Calculated properties

YFe₂Al (R3̄m) by r²SCAN → theoretical density 5.73 g cm⁻³, decomposition energy (negative if stable) 46 meV per atom, cohesive energy per atom 4.45 eV per atom, D(E_F) 0.61 per eV per atom